DFT results

bare (100)-oriented Si surface reconstructed into a p(2×2) pattern of tilted dimers, reaction PH2(tBu) → PH(tBu)* + H* (PH2(tBu) = (tert-butyl)phosphine), cell footprint 1.18 nm² by optB88-vdW//r²SCAN+rVV10 (remark: r2SCAN+rVV10 missed its lab check on barriers; a lower path may exist) → activation barrier (from the adsorbed state) 0.53 eV, transition-state energy (relative to the separated reactants) -1.16 eV
amorphous InGaZnO4, Zn atom (neighbours O at 1.88, 1.92, 1.96 and 2.02 Å; H at 1.98 Å; nearest metal Zn at 3.04 Å; 1.98 Å from the defect) at interstitial H (charge 0; as H on metal; nearest metals Zn at 2.0 Å, Ga at 2.3 Å, Ga at 2.5 Å, Zn at 2.6 Å and Zn at 2.7 Å) by r2SCAN meta-GGA (remark: a learned potential made the glass; the structure isn't a minimum in HSE06; the isotropic part lacks core polarization; this form is never the stable one in HSE06) → isotropic ⁶⁷Zn hyperfine coupling -49.4 MHz, principal ⁶⁷Zn hyperfine value (smallest in size) -39.2 MHz, principal ⁶⁷Zn hyperfine value (middle in size) -48.9 MHz, principal ⁶⁷Zn hyperfine value (largest in size) -60.3 MHz
BN (boron nitride) [F-43m], F interstitial, charge state -1 by PBEsol (partly with r²SCAN force constants) + T-matrix (remark: not checked against measurements; the defect's scattering is probably a little low; a weak resonance can come from the cell's size) → resonant phonon-scattering frequency 8.2 THz
CHCCHO on the (0001) surface of cobalt by detailed balance with unit sticking on optB88-vdW//rev-vdW-DF2 (remark: the same calculation in rev-vdW-DF2 missed its lab check on binding energies) → log10 of the desorption rate constant in s⁻¹ (200 °C) -14.8, log10 of the desorption rate constant in s⁻¹ (300 °C) -8.9, log10 of the desorption rate constant in s⁻¹ (400 °C) -4.8
gaseous RuHF, name: fluorohydridoruthenium by PBE0-D3(BJ)//ωB97X-D3(BJ) (remark: not checked against measurements; a ground state's spin is unsure) → vertical ionization energy 9.91 eV, adiabatic ionization energy 8.91 eV, vertical electron affinity 1.66 eV, adiabatic electron affinity 1.75 eV
reaction of HF with Si(OSiH3)F2–OSiH3 (model compound for SiO2) that cleaves the Si–O linkage in aqueous solution, 4 extra explicit H2O, [etchant] = 1 M, associative pathway by LC-ωPBE-D3(BJ)/SMD//B3LYP-D4 (remark: this method missed its lab check) → Gibbs energy of the fourth transition state relative to the separated reactants (Si-O breaks, 25 °C) 41.0 kJ/mol, Gibbs energy of the product complex relative to the separated reactants (25 °C) 31.1 kJ/mol
sinoite (disilicon dinitride oxide), F atom occupying an O lattice site by r2SCAN meta-GGA (remark: this charge state isn't settled) → Bader charge of the F atom (defect charge -2) -0.89 e
Ir_5 on single-layer WSe2, lowest-energy structure lying parallel to the surface by r²SCAN+rVV10 → shortest Ir-Ir distance within the cluster 2.44 Å, shortest distance to a surface Se atom 2.32 Å, net Bader charge on the cluster -0.17 e, net Hirshfeld spin moment on the cluster 4.4 μB, adhesion energy against the free cluster frozen in this shape (positive if bound) 3.73 eV
Si-site vacancy at the Lu-terminated surface of the CrB-type LuSi(010) slab, non-reconstructed surface, lowest-γ termination by RPBE + transition-state theory with r²SCAN vibrations (remark: the same calculation in r2SCAN missed its lab check on pure metals' adatoms; uses lower magnetic states in which it wasn't relaxed; this ideal face wouldn't be stable in equilibrium) → log10 of the defect's own diffusion coefficient in cm²/s at 300 °C (across [001]) -24.0, log10 of the surface mass-transport diffusivity δD in cm³/s at 100 °C (across [001], stoichiometric crystal) -62.6, log10 of the surface mass-transport diffusivity δD in cm³/s at 300 °C (across [001], stoichiometric crystal) -43.5, log10 of the surface mass-transport diffusivity δD in cm³/s at 400 °C (across [001], stoichiometric crystal) -38.3
HfO2 (hafnia) [Pca21], Lu atom occupying a Hf lattice site, spin magnetic moments of 1 and 0 μB in charge states 0 and -1, respectively by HSE06 hybrid DFT (remark: the same atoms are lower as another defect; from an extrapolated curve; such values missed their lab check) → relaxation energy (charge 0, from the geometry of charge -1) 0.95 eV, Huang Rhys factor (charge 0, from the geometry of charge -1) 30
non-crystalline Ga-Zn oxide of metal composition Ga:Zn = 1:2, Zn atom (neighbours O at 1.95, 1.95, 1.97 and 2.02 Å; nearest metal Zn at 2.77 Å; 4.14 Å from the defect) at an O vacancy (charge +1; the missing O was bonded to 1 Ga and 2 Zn; nearest metals Ga at 1.7 Å, Zn at 1.9 Å, Zn at 2.3 Å, Ga at 3.0 Å and Ga at 3.5 Å) by LAK on r²SCAN geometries (remark: a learned potential made the glass; this form is never the stable one in HSE06) → net s spin on the atom (in its PAW sphere) 0.001 electrons, net p spin on the atom (in its PAW sphere) 0.000 electrons, net d spin on the atom (in its PAW sphere) 0.002 electrons
AlN (aluminum nitride) by HSE06 (as a correction to r²SCAN forces) → lattice constant a 3.104 Å, lattice constant c 4.975 Å [measured: a = 3.11, c = 4.98 Å (wurtzite, 298 K, ultrafine powder, X-ray diffraction)]